Calculated properties

Compound  Space group  Functional  zz component of the Sr electric-field-gradient tensor in its principal axis system [×10²¹ V/m²]  Sr quadrupolar asymmetry parameter ηQ  Sr quadrupolar coupling magnitude [MHz]  Highest nuclear quadrupole resonance frequency of strontium [MHz]  zz component of the Ge electric-field-gradient tensor in its principal axis system [×10²¹ V/m²]  Ge quadrupolar asymmetry parameter ηQ
SrGe2I6  C2/m  r²SCAN+rVV10  -2.10  0.68  15.5  2.49  -0.78  0.44